Simulation summary

1. a-In-Ga-O (cation ratio In:Ga = 1:2), O atom (bonded to 2 In and 1 Ga; 3.11 Å from the defect) at interstitial H (charge -1; as H on metal; nearest metals Ga at 1.6 Å, Ga at 1.8 Å, Ga at 2.9 Å, Ga at 3.1 Å and In at 3.2 Å): DFT (r2SCAN) (remark: such values missed their lab check; a learned potential made the glass; usually not the lowest form at this charge; includes a lasting rearrangement of the glass) ¹⁷O C_Q 4.93 MHz, quadrupole asymmetry parameter η 0.50